crystal	case	theory	remark	result
a-HfO2 with a surface OH coverage of 6.7 per nm²	reaction C6H15OSi* + H2O → C6H16OSi + OH* at a full inhibitor layer of butyl(dimethylamino)dimethylsilane (bound by SiMe2(nBu)(NMe2) + H* → SiC6H15* + C2H7N; 2.5 per nm²), surface cell area 1.19 nm², p = 10 Pa	transition-state theory on optB88-vdW//r2SCAN+rVV10	r2SCAN+rVV10 missed its lab check on layers' densities and losses; crowded by its periodic images; one patch of a glass that a learned potential made; other bonds change too; the loss may only thin the layer	base-10 logarithm of the per-site net rate in s⁻¹ at 150 °C, assuming no competing reactions -2.1; base-10 logarithm of the per-site net rate in s⁻¹ at 250 °C, assuming no competing reactions -0.2; base-10 logarithm of the per-site net rate in s⁻¹ at 350 °C, assuming no competing reactions 1.1; base-10 logarithm of the per-site net rate in s⁻¹ at 450 °C, assuming no competing reactions 2.0
bare TiN(100)	reaction C5HF6O2* + H2 → Hhfac + H* at a full inhibitor layer of hexafluoroacetylacetone (enol) (bound by Hhfac → C5HO2F6* + ½ H2; 2.8 per nm²), 1.78 nm² cell	r2SCAN+rVV10	this method missed its lab check on layers' densities and losses; a higher saddle may lie on the way; an unconfirmed saddle; its electronic state is in doubt	transition-state energy relative to the adsorbed state 1.58 eV; transition-state energy relative to the separated reactants 1.35 eV